{"compound": "Hg2O", "space_group": "Pn-3m", "system": "pressurized to 2 GPa", "method": "LDA", "calculated Eg [eV]": 0.00}